Relaxed structures from a DFT study of randomly placed Ga atoms on Al sites in RuAl (Pm-3m); 6.1 per 100 lattice sites, or 12% of the Al sites

They can include metastable forms, forms that only their symmetry keeps from distorting, and reference structures, such as a clean host or a free molecule. Many lattices were held, and may come from another functional. Learned potentials proposed many of the starting structures, and made any amorphous part.

A periodic cell (93 Al, 13 Ga and 106 Ru atoms), relaxed in PBEsol with the lattice free:
212
Lattice="-0.0013 -11.9058 5.9595 2.9774 -5.9533 -11.9201 14.8834 2.9775 2.9785" pbc="T T T"
Ga 4.465 -7.442 -10.43
Ru 2.977 -5.953 -8.95
Ru 2.977 -11.911 -8.93
Ru 2.981 -8.923 -8.943
Ru 5.953 -8.927 -8.948
Ru 5.945 -5.961 -8.94
Ru 8.937 -5.952 -8.936
Ru 11.904 -5.951 -8.939
Ru 17.857 -2.979 -8.93
Ga 4.467 -13.395 -7.451
Al 4.469 -10.402 -7.453
Al 10.416 -10.404 -7.452
Al 7.441 -7.44 -7.452
Al 13.396 -7.44 -7.452
Al 4.468 -4.464 -7.45
Al 7.441 -4.464 -7.468
Al 13.399 -4.465 -7.451
Al 16.354 -4.481 -7.451
Al 7.441 -10.419 -7.434
Al 4.464 -7.439 -7.434
Al 10.419 -7.44 -7.45
Al 10.416 -4.461 -7.448
Ru 2.972 -14.882 -5.964
Ru 5.955 -14.872 -5.96
Ru 2.982 -11.908 -5.97
Ru 5.949 -11.912 -5.957
Ru 8.932 -11.913 -5.958
Ru 11.903 -11.91 -5.966
Ru 2.973 -8.931 -5.958
Ru 5.952 -8.928 -5.961
Ru 8.932 -8.923 -5.963
Ru 11.91 -8.927 -5.961
Ru 14.884 -8.928 -5.964
Ru 2.975 -5.955 -5.96
Ru 11.909 -5.954 -5.963
Ru 14.881 -5.955 -5.959
Ru 5.958 -5.948 -5.956
Ru 8.928 -5.949 -5.958
Ru 2.978 -2.976 -5.965
Ru 11.912 -2.979 -5.962
Ru 14.887 -2.969 -5.966
Ru 5.962 -2.976 -5.949
Ru 8.919 -2.98 -5.948
Al 4.482 -16.353 -4.472
Al 7.439 -16.387 -4.472
Al 4.445 -13.396 -4.454
Ga 7.443 -13.391 -4.469
Al 10.436 -13.392 -4.453
Al 13.393 -13.393 -4.473
Al 4.464 -10.418 -4.472
Al 7.444 -10.402 -4.472
Al 10.417 -10.416 -4.489
Al 13.393 -10.418 -4.471
Al 16.355 -10.419 -4.472
Al 7.443 -7.458 -4.469
Al 4.465 -7.439 -4.471
Al 10.419 -7.44 -4.469
Al 13.394 -7.443 -4.471
Al 16.373 -7.439 -4.474
Al 1.488 -4.465 -4.471
Al 4.449 -4.465 -4.471
Ga 7.442 -4.482 -4.469
Al 10.435 -4.463 -4.469
Al 13.398 -4.462 -4.473
Al 16.372 -4.463 -4.475
Al 10.436 -1.487 -4.488
Al 13.393 -1.485 -4.471
Al 16.373 -1.491 -4.455
Ru 2.967 -14.89 -2.981
Ru 5.957 -14.877 -2.983
Ru 8.925 -14.881 -2.989
Ru 11.908 -14.886 -2.981
Ru 14.888 -14.873 -2.979
Ru 2.977 -11.905 -2.978
Ru 5.956 -11.908 -2.988
Ru 8.93 -11.901 -2.981
Ru 11.904 -11.896 -2.975
Ru 14.888 -11.914 -2.979
Ru 2.976 -8.931 -2.984
Ru 5.95 -8.929 -2.981
Ru 8.938 -8.932 -2.972
Ru 11.903 -8.933 -2.976
Ru 14.882 -8.925 -2.984
Ru 2.971 -5.955 -2.98
Ru 11.912 -5.953 -2.983
Ru 14.883 -5.953 -2.982
Ru 5.958 -5.95 -2.983
Ru 8.925 -5.949 -2.984
Ru 2.976 -2.978 -2.978
Ru 5.964 -2.975 -2.994
Ru 8.923 -2.973 -2.989
Ru 11.907 -2.973 -2.976
Ru 14.882 -2.98 -2.983
Al 4.465 -13.395 -1.49
Al 7.444 -13.393 -1.49
Al 10.414 -13.412 -1.49
Al 13.377 -13.392 -1.492
Ga 16.374 -13.392 -1.493
Al 1.488 -10.416 -1.507
Al 4.465 -10.419 -1.49
Al 7.422 -10.417 -1.491
Ga 10.416 -10.42 -1.492
Al 13.414 -10.417 -1.493
Al 16.372 -10.4 -1.494
Al 1.491 -7.443 -1.487
Al 4.463 -7.441 -1.507
Al 7.44 -7.439 -1.49
Al 10.42 -7.423 -1.492
Al 13.394 -7.441 -1.492
Al 16.372 -7.443 -1.494
Al 1.491 -4.466 -1.487
Al 4.467 -4.462 -1.509
Al 7.44 -4.464 -1.472
Al 10.417 -4.479 -1.494
Al 13.394 -4.463 -1.491
Al 16.371 -4.465 -1.493
Al 1.488 -1.487 -1.506
Al 4.465 -1.49 -1.493
Al 7.426 -1.49 -1.472
Ga 10.416 -1.509 -1.493
Al 13.412 -1.488 -1.49
Ru 2.968 -11.9 0
Ru 5.955 -11.911 0
Ru 8.93 -11.902 -0.004
Ru 11.905 -11.897 -0.007
Ru 14.888 -11.911 -0.005
Ru 2.976 -8.933 0.006
Ru 5.947 -8.924 0
Ru 8.936 -8.934 -0.011
Ru 11.903 -8.932 -0.007
Ru 14.881 -8.929 0
Ru 2.992 -5.951 0.006
Ru 5.938 -5.953 0.011
Ru 8.932 -5.952 -0.001
Ru 11.909 -5.952 0.001
Ru 14.881 -5.952 -0.003
Ru 2.975 -2.976 0.007
Ru 5.947 -2.983 0.005
Ru 8.936 -2.972 -0.002
Ru 11.904 -2.973 -0.004
Ru 14.885 -2.978 0.001
Ru 2.974 -0.01 0.003
Ru 5.952 0.002 0
Ru 8.944 0.001 -0.008
Ru 11.896 0.001 -0.012
Ru 14.883 -0.002 0.003
Al 1.488 -13.412 1.488
Al 4.445 -13.395 1.488
Ga 7.445 -13.371 1.49
Ga 1.487 -10.417 1.489
Al 4.481 -10.433 1.491
Al 7.444 -10.4 1.49
Al 10.415 -10.417 1.492
Al 13.394 -10.419 1.489
Al 16.37 -10.416 1.487
Ga 4.462 -7.462 1.493
Al 1.472 -7.424 1.47
Al 7.458 -7.442 1.471
Al 10.418 -7.443 1.49
Al 13.393 -7.443 1.488
Al 1.471 -4.482 1.489
Al 7.458 -4.464 1.49
Al 10.418 -4.464 1.49
Al 13.395 -4.465 1.487
Ga 4.463 -4.449 1.495
Al 4.482 -1.472 1.492
Al 7.444 -1.487 1.488
Al 10.419 -1.487 1.505
Al 13.392 -1.485 1.485
Al 7.444 1.488 1.486
Al 10.418 1.49 1.505
Al 13.395 1.49 1.487
Ru 2.972 -11.899 2.976
Ru 5.954 -11.912 2.975
Ru 8.937 -11.911 2.987
Ru 11.899 -11.906 2.992
Ru 14.881 -11.905 2.974
Ru 2.966 -8.93 2.976
Ru 5.956 -8.922 2.981
Ru 8.926 -8.926 2.99
Ru 11.906 -8.935 2.978
Ru 14.887 -8.923 2.981
Ru 2.98 -5.954 2.975
Ru 5.949 -5.954 2.971
Ru 8.925 -5.957 2.985
Ru 14.884 -5.96 2.98
Ru 11.908 -5.948 2.974
Ru 5.95 -2.979 2.978
Ru 8.93 -2.975 2.98
Ru 11.909 -2.978 2.98
Ru 14.876 -2.974 2.97
Ru 11.908 -0.002 2.976
Ru 14.888 0.006 2.979
Al 1.488 -10.434 4.49
Al 4.462 -10.415 4.469
Al 7.424 -10.434 4.468
Ga 10.415 -10.399 4.467
Al 13.412 -10.417 4.468
Al 4.463 -7.44 4.467
Ga 7.437 -7.439 4.47
Al 10.435 -7.425 4.468
Al 13.378 -7.439 4.469
Al 10.417 -4.464 4.468
Al 13.397 -4.466 4.469
Al 13.397 -1.488 4.47
Ru 8.927 -8.928 5.95
Ru 5.953 -8.922 5.965
Ru 11.901 -8.938 5.958
Ru 14.887 -8.924 5.951
Ru 14.893 -5.952 5.958
Ru 11.904 -5.949 5.961
Al 13.397 -7.442 7.429

A periodic cell (93 Al, 13 Ga and 106 Ru atoms), relaxed in PBEsol with the lattice free:
212
Lattice="-2.9745 5.9543 -11.9163 2.9767 -11.9077 -5.9584 -14.8793 -2.9767 0.0019" pbc="T T T"
Al -13.388 -7.444 -16.404
Al -10.413 -7.441 -16.384
Al -7.437 -7.424 -16.409
Al -4.463 -7.442 -16.386
Al -7.436 -4.46 -16.366
Al -4.462 -4.483 -16.367
Al -1.486 -4.462 -16.383
Ru -11.911 -8.926 -14.89
Ru -8.913 -8.931 -14.897
Ru -14.87 -5.962 -14.889
Ru -11.914 -5.958 -14.893
Ru -8.918 -5.958 -14.891
Ru -5.956 -5.961 -14.888
Ru -2.968 -5.957 -14.898
Ru 0.007 -5.948 -14.891
Ru -14.88 -2.976 -14.899
Ru -11.895 -2.97 -14.892
Ru -8.936 -2.973 -14.89
Ru -5.935 -2.965 -14.897
Ru -2.984 -2.963 -14.895
Al -13.388 -10.434 -13.404
Al -10.413 -10.414 -13.405
Ga -13.39 -7.442 -13.4
Al -10.414 -7.442 -13.423
Ga -7.44 -7.442 -13.402
Al -4.446 -7.442 -13.407
Al -1.483 -7.44 -13.405
Al -10.416 -4.487 -13.402
Al -4.462 -4.482 -13.405
Al -1.505 -4.462 -13.406
Al -13.387 -4.448 -13.403
Al -7.437 -4.446 -13.405
Al -16.366 -1.49 -13.406
Al -13.406 -1.503 -13.404
Ga -10.416 -1.485 -13.402
Al -7.438 -1.504 -13.405
Ga -4.462 -1.487 -13.384
Al -1.469 -1.489 -13.407
Ga -7.437 1.485 -13.407
Al -4.445 1.504 -13.409
Ru -11.903 -8.922 -11.913
Ru -8.93 -8.919 -11.913
Ru -5.954 -8.922 -11.923
Ru -2.975 -8.927 -11.917
Ru 0.003 -8.929 -11.916
Ru -14.873 -5.957 -11.919
Ru -11.905 -5.961 -11.91
Ru -8.924 -5.961 -11.911
Ru -5.956 -5.957 -11.919
Ru -2.973 -5.955 -11.91
Ru 0.005 -5.951 -11.922
Ru -14.882 -2.977 -11.908
Ru -11.898 -2.972 -11.919
Ru -8.932 -2.974 -11.919
Ru -5.944 -2.975 -11.913
Ru -2.977 -2.973 -11.917
Ru -14.876 0.005 -11.919
Ru -11.899 0.005 -11.918
Ru -8.93 0.005 -11.916
Ru -5.952 0.003 -11.923
Ru -2.975 -0.004 -11.917
Ru -14.874 2.971 -11.921
Ru -11.906 2.967 -11.91
Ru -8.923 2.966 -11.91
Ru -5.952 2.972 -11.919
Ru -2.972 2.978 -11.913
Ru -2.977 5.951 -11.915
Al -13.389 -10.417 -10.426
Al -10.413 -10.434 -10.428
Al -7.439 -10.417 -10.443
Al -4.463 -10.419 -10.444
Al -13.407 -7.441 -10.408
Ga -10.414 -7.441 -10.424
Al -7.421 -7.443 -10.405
Al -4.463 -7.444 -10.423
Al -1.486 -7.442 -10.425
Al -13.388 -4.465 -10.426
Al -7.441 -4.465 -10.428
Al -4.463 -4.464 -10.427
Al -1.485 -4.465 -10.428
Al -10.415 -4.45 -10.427
Al -13.388 -1.486 -10.428
Al -10.415 -1.501 -10.41
Al -7.439 -1.486 -10.429
Al -4.463 -1.486 -10.409
Al -1.487 -1.49 -10.427
Al -16.366 1.489 -10.424
Al -13.407 1.49 -10.407
Ga -10.414 1.487 -10.427
Al -7.423 1.489 -10.409
Al -4.463 1.487 -10.428
Al -1.486 1.491 -10.429
Al -4.462 4.465 -10.428
Ru -11.904 -11.908 -8.938
Ru -8.924 -11.905 -8.935
Ru -5.952 -11.897 -8.929
Ru -11.897 -8.926 -8.942
Ru -8.931 -8.93 -8.938
Ru -5.949 -8.943 -8.926
Ru -2.977 -8.94 -8.929
Ru 0.003 -8.935 -8.935
Ru -11.897 -5.956 -8.938
Ru -8.934 -5.954 -8.939
Ru -2.977 -5.951 -8.939
Ru 0.003 -5.955 -8.937
Ru -5.948 -5.948 -8.935
Ru -14.879 -2.976 -8.936
Ru -11.908 -2.978 -8.932
Ru -8.922 -2.978 -8.932
Ru -5.954 -2.98 -8.937
Ru -2.97 -2.981 -8.937
Ru -0.002 -2.973 -8.934
Ru -14.88 -0.004 -8.934
Ru -11.901 0.004 -8.94
Ru -8.93 0.005 -8.94
Ru -5.952 0 -8.933
Ru -2.971 0.004 -8.937
Ru -8.939 2.981 -8.936
Ru -5.946 2.98 -8.935
Ru -2.976 2.976 -8.938
Al -1.487 -7.428 -7.465
Al -4.461 -1.489 -7.465
Al -10.412 -13.397 -7.448
Al -10.432 -10.419 -7.448
Ga -7.461 -10.417 -7.449
Ga -4.46 -10.421 -7.447
Ga -1.466 -10.418 -7.449
Al 1.505 -10.42 -7.45
Al -13.39 -7.443 -7.448
Al -10.413 -7.443 -7.429
Al -7.44 -7.428 -7.449
Al -4.462 -7.428 -7.446
Al 1.489 -7.442 -7.449
Al -13.39 -4.466 -7.446
Al -10.415 -4.464 -7.446
Al -7.438 -4.464 -7.445
Al -4.461 -4.462 -7.445
Al -1.487 -4.466 -7.445
Al -13.39 -1.487 -7.448
Al -10.415 -1.488 -7.448
Al -7.438 -1.487 -7.448
Al -1.488 -1.487 -7.446
Al -10.417 1.474 -7.429
Al -7.44 1.491 -7.447
Al -4.463 1.488 -7.446
Al -1.489 1.487 -7.446
Ru -11.903 -11.908 -5.956
Ru -8.925 -11.903 -5.958
Ru -5.954 -11.896 -5.966
Ru -2.974 -11.895 -5.968
Ru 0.003 -11.904 -5.96
Ru -11.904 -8.929 -5.956
Ru -8.924 -8.937 -5.96
Ru -5.952 -8.943 -5.969
Ru -2.97 -8.937 -5.962
Ru -0.003 -8.932 -5.957
Ru -11.906 -5.954 -5.958
Ru -8.927 -5.951 -5.956
Ru -5.952 -5.952 -5.96
Ru -2.969 -5.958 -5.954
Ru 0.001 -5.956 -5.954
Ru -14.877 -2.975 -5.958
Ru -11.905 -2.974 -5.959
Ru -8.926 -2.975 -5.958
Ru -5.948 -2.971 -5.952
Ru -2.979 -2.97 -5.955
Ru 0.003 -2.978 -5.961
Ru -14.878 -0.001 -5.957
Ru -11.907 -0.004 -5.959
Ru -8.924 -0.003 -5.959
Ru -5.947 -0.007 -5.956
Ru -2.978 -0.006 -5.955
Al -10.413 -10.417 -4.467
Al -13.392 -7.443 -4.465
Al -10.413 -7.442 -4.467
Al -7.438 -7.441 -4.485
Al -4.48 -7.447 -4.469
Ga -1.489 -7.442 -4.488
Al 1.505 -7.447 -4.469
Al -13.389 -4.464 -4.468
Al -10.415 -4.467 -4.485
Al -7.438 -4.465 -4.465
Al -4.461 -4.487 -4.483
Al -1.488 -4.45 -4.467
Al -13.39 -1.491 -4.465
Al -10.416 -1.486 -4.467
Al -7.456 -1.486 -4.462
Ga -4.463 -1.485 -4.467
Al -1.472 -1.489 -4.468
Al -4.464 1.505 -4.484
Al -1.489 1.487 -4.47
Al -7.439 -10.422 -4.449
Ru -8.929 -5.957 -2.973
Ru -5.952 -5.956 -2.971
Ru -2.967 -5.96 -2.974
Ru -0.008 -5.967 -2.98
Ru -11.9 -5.948 -2.976
Ru -14.879 -2.976 -2.979
Ru -11.899 -2.983 -2.974
Ru -8.938 -2.98 -2.979
Ru -5.938 -2.975 -2.985
Ru -2.985 -2.977 -2.98
Ru 0.005 -2.978 -2.981
Ru -5.947 0.005 -2.977
Ru -2.981 -0.002 -2.983
Al -13.408 -4.465 -1.488
Ga -10.414 -4.469 -1.488
Al -7.439 -4.447 -1.508
Al -10.414 -1.489 -1.487
Al -7.439 -1.506 -1.49
Al -4.465 -1.488 -1.471
Al -1.49 -1.49 -1.493

A periodic cell (93 Al, 13 Ga and 106 Ru atoms), relaxed in PBEsol with the lattice free:
212
Lattice="-0.0012 -5.952 11.9141 -8.9319 8.931 5.9595 -11.9084 -8.9308 -2.9786" pbc="T T T"
Al -13.398 -7.461 -1.503
Al -10.441 -7.44 -1.468
Ru -11.919 -8.934 0.011
Ru -14.882 -5.956 0.001
Ru -8.927 -5.959 0.001
Ru -11.916 -5.945 -0.001
Ru -8.929 -2.97 0.003
Ru -5.948 -2.973 -0.013
Ga -13.379 -7.42 1.49
Al -10.406 -7.442 1.489
Al -10.42 -4.465 1.487
Al -7.44 -4.464 1.486
Al -4.468 -4.464 1.505
Al -16.372 -4.448 1.489
Al -13.399 -4.447 1.508
Al -13.398 -1.488 1.49
Al -10.42 -1.489 1.487
Al -7.439 -1.488 1.507
Al -4.464 -1.487 1.493
Al -1.491 -1.487 1.473
Al -4.464 1.486 1.475
Ru -11.908 -11.902 2.975
Ru -11.918 -8.929 2.974
Ru -8.933 -8.932 2.983
Ru -14.887 -5.961 2.975
Ru -11.908 -5.954 2.98
Ru -5.958 -5.957 2.979
Ru -8.934 -5.949 2.981
Ru -17.866 -2.977 2.982
Ru -14.886 -2.973 2.983
Ru -11.905 -2.973 2.982
Ru -8.934 -2.98 2.978
Ru -5.957 -2.977 2.981
Ru -2.973 -2.968 2.985
Ru -17.865 0.01 2.981
Ru -14.892 0.002 2.985
Ru -11.907 -0.004 2.978
Ru -8.933 0.001 2.979
Ru -5.947 0.003 2.986
Ru -2.978 0.002 3.003
Ru -8.934 2.98 2.973
Ru -5.954 2.974 2.982
Al -13.4 -10.416 4.481
Al -10.423 -10.418 4.467
Al -13.4 -7.441 4.481
Al -10.422 -7.442 4.466
Al -7.443 -7.44 4.468
Al -16.374 -4.466 4.468
Al -13.398 -4.464 4.468
Al -10.421 -4.463 4.47
Al -7.443 -4.464 4.469
Al -4.463 -4.483 4.451
Al -19.352 -1.484 4.472
Al -16.377 -1.503 4.469
Al -13.398 -1.486 4.471
Al -10.419 -1.486 4.47
Al -7.459 -1.488 4.47
Ga -4.485 -1.508 4.47
Ga -1.474 -1.508 4.472
Ga -16.375 1.489 4.47
Al -13.38 1.471 4.47
Al -10.421 1.49 4.469
Al -7.461 1.49 4.468
Ga -4.482 1.511 4.468
Ga -13.397 4.446 4.469
Al -10.403 4.465 4.486
Al -7.445 4.466 4.466
Ru -5.948 0.003 5.948
Ru -2.977 0.003 5.935
Ru -11.899 -11.91 5.965
Ru -14.887 -8.926 5.961
Ru -11.907 -8.927 5.957
Ru -8.931 -8.931 5.955
Ru -11.908 -5.951 5.958
Ru -8.935 -5.954 5.956
Ru -14.886 -5.949 5.959
Ru -5.952 -5.945 5.96
Ru -17.864 -2.978 5.96
Ru -14.886 -2.975 5.959
Ru -11.908 -2.975 5.959
Ru -8.933 -2.977 5.959
Ru -5.95 -2.981 5.961
Ru -2.985 -2.973 5.955
Ru -17.857 0.004 5.953
Ru -14.894 0.004 5.956
Ru -11.905 -0.002 5.963
Ru -8.933 0.001 5.962
Ru -14.887 2.974 5.956
Ru -11.911 2.979 5.96
Ru -8.931 2.977 5.964
Ru -5.954 2.978 5.958
Ru -11.921 5.948 5.952
Ru -8.928 5.952 5.964
Al -13.399 -10.419 7.428
Al -4.483 -7.462 7.432
Al -16.374 -7.441 7.448
Al -13.398 -7.44 7.449
Al -10.421 -7.441 7.448
Al -7.44 -7.442 7.432
Al -16.376 -4.462 7.447
Al -13.398 -4.463 7.447
Al -10.419 -4.464 7.448
Al -7.46 -4.467 7.448
Ga -4.468 -4.466 7.447
Al -1.471 -4.445 7.446
Al -19.335 -1.484 7.447
Al -16.374 -1.487 7.448
Al -13.399 -1.487 7.447
Al -10.42 -1.488 7.448
Al -7.44 -1.487 7.444
Al -13.4 1.488 7.447
Al -10.42 1.488 7.447
Al -7.44 1.488 7.445
Al -10.423 4.468 7.45
Al -7.442 4.466 7.449
Al -10.419 -10.4 7.45
Al -4.465 -1.466 7.458
Al -16.375 1.488 7.466
Al -4.466 1.489 7.46
Ru -11.91 -11.902 8.934
Ru -8.934 -11.92 8.931
Ru -14.883 -8.933 8.939
Ru -11.916 -8.935 8.939
Ru -8.928 -8.921 8.936
Ru -17.862 -5.952 8.934
Ru -14.889 -5.95 8.934
Ru -8.93 -5.958 8.94
Ru -5.953 -5.956 8.942
Ru -2.982 -5.953 8.929
Ru -11.908 -5.95 8.932
Ru -17.862 -2.975 8.938
Ru -14.887 -2.976 8.938
Ru -11.91 -2.978 8.936
Ru -8.932 -2.975 8.936
Ru -5.952 -2.98 8.928
Ru -2.985 -2.981 8.93
Ru -14.886 -0.002 8.94
Ru -11.913 0.001 8.936
Ru -8.928 0 8.935
Ru -5.959 0.002 8.94
Ru -11.908 2.973 8.933
Ru -8.929 2.978 8.935
Ru -5.956 2.979 8.939
Ru -8.933 5.956 8.938
Ru -5.952 -8.926 8.955
Ga -13.398 -10.418 10.427
Al -10.402 -10.418 10.424
Al -7.461 -10.42 10.425
Al -16.376 -7.44 10.426
Al -13.398 -7.424 10.423
Al -10.44 -7.442 10.425
Ga -7.46 -7.44 10.425
Ga -4.446 -7.425 10.421
Al -19.352 -4.465 10.409
Al -16.377 -4.465 10.427
Al -13.398 -4.464 10.426
Al -10.419 -4.464 10.426
Al -1.508 -4.463 10.423
Al -7.443 -4.448 10.424
Al -4.466 -4.448 10.442
Al -16.378 -1.49 10.427
Al -13.393 -1.487 10.427
Al -10.421 -1.487 10.41
Al -7.445 -1.487 10.427
Al -4.466 -1.488 10.425
Al -13.396 1.488 10.43
Al -10.421 1.488 10.411
Al -7.446 1.489 10.428
Al -10.422 4.449 10.429
Al -7.446 4.467 10.427
Ru -14.884 -8.931 11.907
Ru -11.913 -8.934 11.91
Ru -14.886 -5.955 11.914
Ru -11.911 -5.95 11.916
Ru -8.928 -5.956 11.91
Ru -5.96 -5.964 11.906
Ru -2.981 -5.956 11.912
Ru -17.87 -5.947 11.921
Ru -17.87 -2.978 11.921
Ru -14.887 -2.976 11.911
Ru -11.907 -2.975 11.917
Ru -8.936 -2.972 11.919
Ru -5.958 -2.974 11.915
Ru -2.971 -2.964 11.922
Ru -14.892 -0.003 11.909
Ru -11.894 0.001 11.924
Ru -8.943 0.001 11.926
Ru -5.955 0.003 11.91
Ru -11.91 2.98 11.927
Ru -8.934 2.97 11.918
Al -16.377 -7.438 13.405
Ga -19.355 -4.463 13.407
Al -16.358 -4.463 13.389
Al -13.399 -4.463 13.407
Al -10.421 -4.481 13.404
Al -7.442 -4.466 13.403
Al -16.375 -1.488 13.41
Al -13.416 -1.486 13.391
Ga -10.424 -1.506 13.406
Al -7.429 -1.485 13.404
Al -4.483 -1.487 13.406
Ga -10.422 1.509 13.411
Al -7.428 1.491 13.405
Ru -20.832 -5.947 14.889
Ru -14.888 -2.978 14.903
Ru -11.91 -2.968 14.893
Ru -11.907 -0.003 14.896
Ru -8.943 0.001 14.88
Ru -5.955 0.004 14.895
Ru -8.929 2.98 14.898
Al -10.405 1.49 16.398
Al -7.445 1.473 16.382
